When monoclinic BeZnSe2 [Cm] (uniaxially strained by +1.6% along [010]) is calculated with HSE06 hybrid DFT, the calculated E_gap is 3.50 eV. When tetragonal Fe2IrCo2NiGa2 [P-4m2] is calculated with GGA-PBEsol (remark: without LO-TO splitting), the maximum zone-center phonon frequency (no LO-TO splitting) is 275 cm-1.